Computed values

- NaCuTe in P4/nmm: r2SCAN magnetic moment 0.00 μB/atom
- Ba2BiBr in R-3m: r²SCAN+rVV10 magnetic moment 0.00 μB/atom
- Li2GeF6 in P42/mnm: r²SCAN+rVV10 magnetic moment 0.00 μB/atom
- Tl2CdSnSe4 in I-42m: r²SCAN+rVV10 magnetic moment 0.00 μB/atom
- K2GeF6 in P-3m1: r2SCAN magnetic moment 0.00 μB/atom
- Zr2PdH2 in I4/mmm: r2SCAN magnetic moment 0.00 μB/atom
- Ca2SbCl in R-3m: r²SCAN+rVV10 magnetic moment 0.00 μB/atom
- Li2MgSiS4 in Pmn21: r2SCAN magnetic moment 0.00 μB/atom
- InTe-II: r²SCAN+rVV10 magnetic moment 0.00 μB/atom
- FeBi2 in Pnnm: r2SCAN magnetic moment 0.72 μB/atom
- NaTlSe2 in R-3m: r2SCAN magnetic moment 0.00 μB/atom
- fluorite-type RhH2: r2SCAN magnetic moment 0.00 μB/atom
- KZnP in P63/mmc: r2SCAN magnetic moment 0.00 μB/atom
- Ba2BiI in R-3m: r²SCAN+rVV10 magnetic moment 0.00 μB/atom
- cubic ZnZrF6: r2SCAN magnetic moment 0.00 μB/atom
- LaAgCdP2 in P3m1: r2SCAN magnetic moment 0.00 μB/atom
- NaInSe2 in R-3m: r2SCAN magnetic moment 0.00 μB/atom
- Ba2AlNbO6 in Fm-3m: r2SCAN magnetic moment 0.00 μB/atom
- D019 La3Al: r2SCAN magnetic moment 0.00 μB/atom
- Hf2PdH2 in I4/mmm: r2SCAN magnetic moment 0.00 μB/atom
- Nb4FeSi in P4/mcc: r2SCAN magnetic moment 0.00 μB/atom
- Li2GeO3 in Cmc21: HSE06 magnetic moment 0.00 μB/atom
- SrPtIn3 in I4mm: r2SCAN magnetic moment 0.00 μB/atom
- antiperovskite Ce3AlN: r2SCAN (remark: the magnetic order is undecided) magnetic moment 0.54 μB/atom